Simulation summary

According to r2SCAN+rVV10, the band of the Si-O stretch of OH bonded to In and Si (one mode per cell) at the reacting site after the step O-SiMe3* + InMe3 → O-InMe2* + SiMe4 (earlier: SiMe3(NMe2) binds at O-H and loses NMe2 as HNMe2) on α-cristobalite SiO2(101) with 4.9 single silanols per nm² (1.6 nm² cell) (remark: the product may have lower forms) has a mean length of the stretching bonds of 1.660 Å and a Cartesian force constant between the bond's two atoms (along the bond) of 21.0 eV/Å².